{"formula": "cyclo-C(CH2O)CHCHCHCH adsorption structure on Rh(100)", "xc": "rev-vdW-DF2", "shortest bond from adsorbate O to surface Rh [Å]": 2.07, "shortest bond from adsorbate C to surface Rh [Å]": 2.14, "O-C bond length within the adsorbate [Å]": 1.43, "longest C-C bond length within the adsorbate [Å]": 1.51}